[r2SCAN+U] Fe6O7F5 (C2): m_h* (∥ b) = 0.91 m0, hole effective mass along [10−1] = 2.0 m0, effective hole mass 13° away from the [101] direction = 11 m0
[r2SCAN+rVV10] PuY3Li4Te8 (R-3m): effective mass of holes in the a–b plane = 0.37 m0, hole effective mass along c = 1.5 m0